At the r2SCAN+rVV10 level, a 6-atom Re cluster on monolayer WS2 (lowest flat-lying form) shows a smallest Re-Re separation within the cluster of 2.27 Å, a distance to the nearest surface S atom of 2.26 Å, a Bader net charge on the supported cluster (positive = electron-deficient) of 1.26 e, a cluster net spin magnetic moment from Hirshfeld analysis of 2.4 μB and a cluster–substrate binding energy excluding the relaxation of the detached cluster (positive = bound) of 5.09 eV.